Calculated properties

At the transition-state theory on optB88-vdW//r2SCAN+rVV10 (no better than guessing on published processes) level, the initial uptake of Si(NCO)4 with no inhibitor on bare Cu(111) surface versus an amorphous Si3N4 surface with 4.3 NH2 per nm² and 4.3 NH per nm² (precursor at 10 Pa) (remark: r2SCAN+rVV10 missed its lab check on sticking probabilities; first steps on ideal surfaces, not a film's selectivity; one patch of a glass that a learned potential made; the slab has a lower form; this approach missed its lab check on selectivity; uptake on Cu(111) may be too high) shows a log10 of the uptake rate on Cu(111) over that on Si3N4 (150 °C) of -11.0.